When RbAuF6 (space group R-3m) is calculated with optB88-vdW, the formation energy is -1.63 eV per atom. We ran r2SCAN+D3(BJ) on Ga2Al4As3Sb3 (space group P3m1) and found that its formation energy is -0.32 eV per atom. We ran PBEsol on ZrSi5C3Ge3 (space group P3m1) and found that its formation energy is 0.15 eV per atom. We ran PET-MAD-S 1.6+D3(BJ) (machine-learned potential) on Cu8SF6 (space group R-3) (remark: doubtful: it relaxed to a cell whose proportions differ from the given one's by over 8%) and found that its formation energy is -0.94 eV per atom. We ran r2SCAN on Cs2InH5 (space group P4/mmm) and found that its formation energy is -0.17 eV per atom. When Hf2VTe6 (space group C2/m) is calculated with SevenNet-0 (machine-learned potential) (remark: doubtful: it includes the strain energy of another functional's geometry), the formation energy is -0.66 eV per atom. When Hf2Rh3 (space group I4/mmm) is calculated with PBEsol, the formation energy is -0.79 eV per atom. We ran r2SCAN on Be2STe (space group Pmc21) and found that its formation energy is -0.76 eV per atom. We ran PBEsol on Nb2NiAl3 (space group R-3m) and found that its formation energy is -0.50 eV per atom. When PtNi2Si4 (space group R-3m) is calculated with vdW-DF-cx, the formation energy is -0.51 eV per atom. When VMoSi3C5 (space group P3m1) is calculated with RPA@r2SCAN, the formation energy is 0.03 eV per atom. When Co6Al5Ga3 (space group Pm) (Pm-ordered, unlike-pair fraction 75%) is calculated with PET-OMat-S (machine-learned potential), the formation energy is -0.41 eV per atom. When Hg2CdTe3 (space group I4/mmm) is calculated with SevenNet-0 (machine-learned potential), the formation energy is -0.13 eV per atom. We ran LDA on TaMoSi (space group P-62m) (remark: doubtful: it includes the strain energy of another functional's geometry) and found that its formation energy is -0.55 eV per atom. When TaCr2C2 (space group R-3m) is calculated with r2SCAN, the formation energy is -0.09 eV per atom. When Sc8AsP3Se4 (space group R-3m) is calculated with PBEsol, the formation energy is -1.68 eV per atom.